First-principles data

With DFT-PBEsol, we obtain for the tetragonal ScRu2Ga2(100) surface (#127) (film 14.1 angstroms in thickness) a density of electronic states g(E) within roughly 0.2 eV on either side of the Fermi level of 0.527 states/eV per atom.